Computed values

DFT-r2SCAN gives Al2 Pt1 (Fm-3m) (fluorite lattice, pulled along [211], free to deform laterally and in shear) (remark: past the first instability in r2SCAN) a volumetric strain at a tensile strain of 7.5% of 1.7 %, a volumetric strain at a tensile strain of 8.1% of 1.7 %, a volumetric strain at a tensile strain of 8.8% of 1.4 % and a volumetric strain at a tensile strain of 10% of -1.3 %. DFT-r2SCAN gives ordered C-for-N substitution (1 per 8 N sites) in Al1 N1 (P6₃mc) (Al₈N₇C on the wurtzite lattice, uncharged Cm cell, tensile loading in the [0001] direction, other stresses held at zero) (remark: the structure may change to another form before the highest stress; the cell distorts with no load, and only one orientation of that was followed) a volumetric strain at a tensile strain of 5.9% of 3.1 %, a volumetric strain at a tensile strain of 8.4% of 4.9 %, a volumetric strain at a tensile strain of 10.9% of 6.9 %, a volumetric strain at a tensile strain of 13.4% of 9.1 % and a volumetric strain at a tensile strain of 15.9% of 11.4 %. DFT-r2SCAN gives CuPd (Pm-3m) (in shear on (110) along [1-11], other stresses relaxed) a volumetric strain at a shear strain of 1.4% of 0.0 % and a volumetric strain at a shear strain of 3.5% of 0.0 %. DFT-r2SCAN gives C1 W1 (P-6m2) (WC prototype, tensile loading in the [0001] direction at fixed hydrostatic pressure P = 8 GPa, other stresses relaxed, stress and strain referenced to equilibrium at P) (remark: past the first instability in r2SCAN) a volumetric strain at a tensile strain of 30% of 18.1 %, a volumetric strain at a tensile strain of 32.5% of 19.4 % and a volumetric strain at a tensile strain of 35% of 20.4 %. DFT-r2SCAN gives O2 Zr1 (P2₁/c) (baddeleyite lattice, a < b < c, β = 99°, stretched along [001], other σij = 0) a volumetric strain at a tensile strain of 8.1% of 4.4 %. DFT-r2SCAN gives Cd1 Te1 (F-43m) (stretched along [211], otherwise unconstrained) a volumetric strain at a tensile strain of 15% of 4.9 %, a volumetric strain at a tensile strain of 17.5% of 6.0 %, a volumetric strain at a tensile strain of 19% of 7.0 %, a volumetric strain at a tensile strain of 20% of 7.6 %, a volumetric strain at a tensile strain of 21.2% of 8.6 % and a volumetric strain at a tensile strain of 22.5% of 10.2 %. DFT-r2SCAN gives SiO2 (P42/mnm) (rutile-type structure, in tension along [110], other stresses relaxed) a volumetric strain at a tensile strain of 1% of 0.8 % and a volumetric strain at a tensile strain of 2.5% of 2.1 %. DFT-r2SCAN predicts that GaN (F-43m) (in shear on (111) along [1-10], other stresses relaxed) has a volumetric strain at a shear strain of 38.5% of -5.4 % and a volumetric strain at a shear strain of 42% of -6.6 %.